Calculated properties

TASK gives N on O's site near the interface of amorphous HfO2 on amorphous SiO2 (0.7 Å into the amorphous HfO2 from interface 1, at a site bonded to 1 Hf + 1 Si) (remark: one site in one model; the glass itself may hold the carrier; not converged with the cell's size; the same calculation in HSE06 missed its lab check) a trap energy ET − EV for the +2/+1 transition, with respect to the a-HfO₂ valence band of 0.27 eV.